According to ωB97X-D3(BJ), the reactant complex of the gas-phase protolysis ScCl3 + CH3SH → Sc(CH3S)Cl2 + HCl (singlet) has a Sc-Cl bond length (bond that breaks during the reaction) of 2.30 Å, a Mayer bond order of the Sc–Cl bond broken in the reaction of 1.01, a H-S bond length (bond that breaks during the reaction) of 1.35 Å, a Mayer bond order of the H–S bond broken in the reaction of 0.94, a Sc–S distance (bond formed in the reaction) of 2.61 Å and a MBO of the Sc–S bond that forms in the reaction of 0.50.

According to rev-vdW-DF2, CH2C(O)CHC(CH2)O on Rh(100) has a q_Bader(ads) of -0.91 e, an adsorption-induced work function shift Δφ for a surface area of 1.16 nm² per adsorbate of -0.59 eV and a highest adsorbate normal-mode frequency (harmonic approximation) of 3085 cm^-1.

At the HISS level, the B-P pair (B_{Si}–P_{Si}) in alpha-quartz SiO2 (μ_tot(q = 0) = 0 μB, μ_tot(q = -1) = 1 μB, q = 0 in a metastable atomic configuration) (remark: one charge is never the lowest (negative U)) shows a generalized coordinate change ΔQ, charge states 0/-1 of 4.60 amu^½ Å and a maximum displacement of any atom between the q = 0 and q = -1 geometries of 0.57 Å.

According to a mean-field microkinetic model on RPBE//rev-vdW-DF2 (worse than guessing on published processes), thermal ALD of Ir on Ir(211) from Ir(EtCp)(chd), then O2, then H2 (doses: 10 Pa for 2 s then 100 Pa for 10 s then 100 Pa for 10 s, with 5 s purges, chd: 1,3-cyclohexadiene) (remark: this model missed its lab check; every site acts as a step edge in the model; the precursor already loosens a ligand as it lands; the model has no sink for the precursor's carbon, so any that stays limits growth; self-limited growth) has a net Ir growth per cycle at 100 °C of 2.3 atoms/nm².

At the optB88-vdW//rev-vdW-DF2 level, the reaction N2H4* → 2 NH2* on Ru(0001) precovered with 1.3 dmbd per nm² (1.59 nm² cell, dmbd: 2,3-dimethylbutadiene) (remark: not checked against measurements) shows a reaction energy with each species adsorbed separately of -1.83 eV.

According to r²SCAN+rVV10, atomic sulfur (one atom) on a freestanding monolayer h-BN nanosheet with a single B-site vacancy (remark: r2SCAN+rVV10 missed the one such barrier measured) has an ETS for permeation (relative to the free atom) of -3.78 eV and an ETS for crossing the sheet vs an adatom on the pristine sheet of -3.03 eV.

According to r²SCAN, an In atom (with a share of the trapped electrons; neighbours O at 2.18, 2.23, 2.25 and 2.60 Å; nearest metal In at 3.07 Å; 1.58 Å from the defect) at an O vacancy with one H 2.2 Å away (charge -1; as H on metal; the missing O was bonded to 2 In and 1 Zn; the metals nearest to the vacant site are In at 1.6 Å, In at 1.8 Å, Zn at 2.3 Å, In at 3.2 Å and In at 3.3 Å) in amorphous In-Zn oxide (In:Zn = 1:1) (remark: such values missed their lab check, which had only other elements; a learned potential made the glass; the structure isn't a minimum in HSE06; it may ionize in a larger cell; metals trap two of the electrons, and in HSE06 such forms are almost never as stable as charge +1) has a ¹¹⁵In nuclear quadrupole coupling constant (C_Q) of -252 MHz and an asymmetry parameter of the nuclear quadrupole interaction of 0.58.

According to RPBE//rev-vdW-DF2, the reaction Al(N(CH3)2)2(Cp)* → Al(N(CH3)2)(Cp)* + N(CH3)2* on Al/Cu-terminated η2-CuAl(001) (axes b < c < a) has an apparent activation barrier, referenced to the gas-phase reactant of -0.68 eV.

According to PBEsol on HSE06 geometries, Pd on Al's site in wurtzite AlN (P63mc) (charge +1, spin 1, about C3v symmetry, nucleus: N with 3 Al at 1.88 to 1.91 Å and 1 Pd at 2.04 Å, 2.04 Å from the atom with the most spin, mean of 3 alike) has an isotropic hyperfine parameter A_iso of ¹⁴N of 6.87 MHz, a dipolar hyperfine coupling T of ¹⁴N (A∥ = A_iso + 2T) of 5.44 MHz, a quadrupolar coupling constant CQ for nitrogen-14 of 2.85 MHz and a Voronoi spin population of the atom of 0.303 electrons.

According to RPBE, N on the Se site in 2H-WSe2 (2H polytype, at the measured lattice, charge 0, C3v symmetry, local vibrational mode: the highest of 3) has a vibrational frequency in the harmonic approximation of 570 cm^-1.

At the r²SCAN level, B substituting for Si at the metastable form of the coincidence interface of Si-terminated NiSi2(111) with N-terminated TiN(111) (optimal segregation site, A = 0.88 nm² per solute, coincidence lattice of 7:12 surface meshes, azimuthal rotation 10.9°, TiN strained by -2.8% and -2.8%) (remark: an idealized interface, with no sites tried inside the TiN; the clean interface may be only metastable) shows a closest B-N separation at the solute atom of 1.49 Å, a closest B-Ni separation at the solute atom of 1.97 Å, a Bader charge on the B solute atom of 1.43 e and an atomic volume of the B solute (Voronoi) of 9.2 Å³.

According to PBEsol on r²SCAN+rVV10 geometries, a freestanding (111)-oriented HfO2 thin film 6 cation layers thick, cut from the ferroelectric orthorhombic Pca2_1 phase (P along c, 1 × (+OH⁻ positive face, +H⁺ negative face), 2 La-for-Hf substitution and 1 V_O per 45 Å² surface cell, dopants in the first cation layer at the P-head face) (remark: not checked against measurements) has a La solution energy with hexagonal La2O3 as reactant and monoclinic HfO2 as product of -1.050 eV per La.